* diamond cubic Si (Fd-3m, No. 227), osmium interstitial defect, charge +1, spin 1/2, about D2d symmetry, nucleus: Si with 4 Si at 2.33 to 2.39 Å and 1 Os at 2.46 Å, 2.46 Å from the atom with the most spin, mean of 4 alike: PBEsol on HSE06 geometries (remark: sensitive to the k-mesh) Voronoi spin population of the atom 0.068 electrons
* 4H-SiC, silicon vacancy defect complexed with phosphorus replacing silicon, 4H polytype, charge -2, spin 1/2, on the hexagonal site of Si and the quasi-cubic site of Si, about C1 symmetry, nucleus: Si with 4 C at 1.83 to 1.91 Å, 1.83 Å from the atom with the most spin, the higher in isotropic coupling's size of 2 such: r²SCAN on HSE06 geometries Voronoi spin population of the atom 0.010 electrons